* zinc-blende InP (space group F-43m), As on In's site, charge +1, spin 1/2, about Td symmetry, nucleus: In with 4 P at 2.55 to 2.56 Å, 6.47 Å from the atom with the most spin, mean of 12 alike: HSE06 (remark: the isotropic part lacks core polarization) smallest-magnitude principal component of the indium-115 hyperfine interaction -2.36 MHz, indium-115 hyperfine tensor eigenvalue with the second-largest absolute value -2.38 MHz, A(¹¹⁵In) principal value (largest in magnitude) -2.85 MHz
* cubic Mo (space group Im-3m), Be diffusing by the vacancy mechanism, substitutional on the Mo site, paired with V_Mo: optB86b-vdW on r²SCAN geometries (remark: the same calculation in r2SCAN missed its lab check on differences between solutes) diffusion activation energy at the equilibrium vacancy concentration 4.07 eV, extrinsic diffusion activation energy (fixed vacancy concentration) 1.17 eV
* unterminated amorphous HfO<sub>2</sub>, recoil ejection of O from the surface, individual trajectory of oxygen recoiling perpendicularly outward from 2.20 Å below the slab's highest atom, initial kinetic energy 11.48 eV, 4 O–Hf bonds to the surface, 0 K, 1.19 nm² cell: r²SCAN molecular dynamics (remark: a learned potential made the glass) outward z-displacement of O at time 4.64 fs 0.54 Å, outward z-displacement of O at time 9.56 fs 1.07 Å, outward z-displacement of O at time 14.14 fs 1.52 Å, outward z-displacement of O at time 20.7 fs 2.05 Å, outward z-displacement of O at time 28.84 fs 2.58 Å, outward z-displacement of O at time 36.77 fs 3.02 Å
* bare Ge(100), with buckled dimers (p(2×2)), surface Ge atom (bonded to 3 Ge, and to C of the adsorbate; 0.6 Å below the adsorbate-free surface's top heavy atom) beside intact adsorbed pyrrole, coverage 0.78 per nm²: HSE06 ΔSCF on r²SCAN+rVV10 geometries (remark: a 3p hole stands in for the 3d one) BE(Ge 3d5/2) relative to E<sub>vac</sub> of the surface prior to adsorption (single-line experimental calibration) 34.16 eV, XPS chemical shift of Ge 3d5/2 from the substrate component 0.33 eV
* amorphous 4:2:3 indium-gallium-zinc oxide, nearest metal to an H on metal at an O vacancy holding one H (charge -1; with two electrons trapped on metals): r²SCAN (remark: such values missed their lab check; a learned potential made the glass; some sites may ionize in a larger cell; some sites include a lasting rearrangement of the glass; most sites are probably less stable than at charge +1) magnitude of the ⁷¹Ga quadrupole coupling constant C_Q, averaged over 8 sites where the metal is Ga 22.4 MHz, lowest absolute value of e²qQ/h (C_Q) for ⁷¹Ga among 8 such sites occupied by gallium 15.3 MHz, ⁷¹Ga QCC magnitude (C_Q), max. of 8 sites where the metal is Ga 30.2 MHz, 1σ spread of the ⁷¹Ga NQCC (C_Q, absolute value) across 8 Ga-occupied sites 5.6 MHz
* Si dangling bond (backed by three O) with added NH2 near the interface of SiO2 on Si(110), 4.3 angstroms inside the SiO<sub>2</sub> (amorphous) from interface 2: HISS (remark: one site in one model; the site was built around H, so may be tight; a lower structure may be missing; not checked against measurements) passivation ΔE referenced to molecular N<sub>2</sub> and H<sub>2</sub>, midgap Fermi level of Si, negative if exothermic -3.35 eV, energy of the passivation reaction consuming NH<sub>3</sub> and liberating 1/2 H<sub>2</sub>, for a Fermi level in the middle of the Si gap (negative values exothermic) -2.13 eV
* SiO<sub>2</sub>(101) (α-cristobalite, single SiOH: 4.9 nm⁻²), C atom (in C9H21O3Ti; bonded to 3 H and C; one of 6 alike) of the adsorbed product of the step O-SiMe3* + Ti(OiPr)4 → O-Ti(OiPr)3* + SiMe3(OiPr) (earlier: SiMe3(NMe2) binds at O-H and loses NMe2 as HNMe2), at a coverage of 0.61/nm²: r²SCAN+rVV10 (remark: the product may have lower forms) r(C-H) 1.09 Å, internuclear distance of the carbon-carbon bond 1.52 Å, vertical offset Δz from the highest non-H atom of the pre-adsorption surface 1.7 Å
* AlN (P63mc) with Sc on 2.78% of the Al sites (1.3×10²¹ cm⁻³), periodic array of neutral dopants, at the undoped r2SCAN lattice, no spin-orbit coupling: LAK on r²SCAN geometries (remark: the same calculation in HSE06 missed its lab check) calculated doping-induced band gap change between the host-like band edges 0.051 eV